Computed values

| formula | symmetry | functional | result |
|---|---|---|---|
| Sc4IrPd2 | R-3m | r²SCAN | ε_2 at 3 eV excluding the intraband (Drude) term 7.7; ε_2 at 5 eV excluding the intraband (Drude) term 10 |
| PtLiH₂F₈ | P1̄, no. 2 | r2SCAN+rVV10 | atomic volume 10.9 Å^3/atom |